DFT results

compound, system, functional, remark, potential energy relative to the slab at rest and the projectile at infinity [eV]
H-passivated 2×1 Si(100) surface with each dimer atom capped by a single H, "one impact of a neutral 50 eV Ar atom, incident along the surface normal, impact point 0.1 Å from the centre of the widest gap among the topmost atoms, path 1.91 Å from Si at 1.2 Å below the top and 0.15 Å from Si at 2.5 Å below the top, substrate at 0 K, snapshot at maximum force on the projectile", PBEsol on r2SCAN geometries, "not checked against measurements; one trajectory, not a mean", 23.30
bare W(100), "one impact of a neutral 8 eV He atom, incident along the normal, on a line that passes 1.29 Å from W at the top and 1.64 Å from W at the top, slab at 0 K, at the moment of the greatest force on the projectile", PBEsol on r2SCAN geometries, "not checked against measurements; one trajectory, not a mean", 3.60
bare TiN(100) surface, "one impact of a neutral 5 eV Cl atom, impacting along the normal, in-plane distances 1.08 Å from the uppermost N and 1.12 Å from Ti 0.2 Å below the top, at 0 K, when the force on the projectile peaks", RPBE on r2SCAN geometries, "not checked against measurements; one trajectory, not a mean", 3.43
uncovered Mo(110) substrate, "one impact of a neutral 50 eV Ar atom, perpendicular incidence, nominal impact point 0.1 Å from the topmost Mo, incidence axis 0.10 Å from Mo in the top layer and 1.47 Å from Mo 2.1 Å below that layer, T_s = 0 K, evaluated at the projectile's force maximum", DFT-r2SCAN, "not checked against measurements; one trajectory, not a mean", 36.24
"Si₃N₄ (amorphous, rearranged, with NH₂ and NH)", "one impact of a neutral 25 eV He atom, perpendicular impact, aimed 1.12 Å laterally from a N atom 4.2 Å beneath the top and 0.41 Å from a Si atom 5.2 Å beneath the top, 0 K slab, at the instant of greatest force on the projectile", DFT-r2SCAN, "not checked against measurements; the pseudopotentials make the closest collision's repulsion too low; one trajectory, not a mean; a learned potential made the glass", 13.87
fluorinated monoclinic HfO₂(1̄11) with 18.3 × 10¹⁴ F atoms/cm², "one impact of a neutral 25 eV Xe atom, at the instant of maximum force on the projectile, normal incidence onto a 0 K slab, aimed 0.1 Å from the highest Hf, flight line 0.54 Å from F (1.8 Å above the top) and 0.10 Å from Hf (at the top)", RPBE on r2SCAN geometries, "not checked against measurements; one trajectory, not a mean", 14.04
clean (100) surface of germanium with buckled dimers in a p(2×2) arrangement, "one impact of a neutral 15 eV Ar atom, incident along the surface normal, impact point 0.1 Å from the centre of the widest gap among the topmost atoms, path 1.88 Å from Ge at 1.6 Å below the top and 0.26 Å from Ge at 3.0 Å below the top, substrate at 0 K, snapshot at maximum force on the projectile", RPBE on r2SCAN geometries, "not checked against measurements; one trajectory, not a mean", 11.36
bare MgO(100) surface, "one impact of a neutral 15 eV Ar atom, normal incidence (polar angle 0°), impact parameter 0.1 Å to the highest atom (O), 0.09 Å to top O and 0.10 Å to Mg 2.1 Å below the top, slab temperature 0 K, at the force maximum on the projectile", PBEsol on r2SCAN geometries, "not checked against measurements; one trajectory, not a mean", 5.75
clean α-Al₂O₃(0001) surface, "one impact of a neutral 25 eV Ar atom, incident along the normal, aimed at a point 0.1 Å from the highest Al atom, on a line that passes 0.10 Å from Al at the top and 1.61 Å from O 0.1 Å below the top, slab at 0 K, at the moment of the greatest force on the projectile", PBEsol on r2SCAN geometries, "not checked against measurements; one trajectory, not a mean", 12.18